Computed values

Q: What does r²SCAN+rVV10 give for SnSb2Se3S [Immm]?
A: The theoretical band gap is 0.00 eV.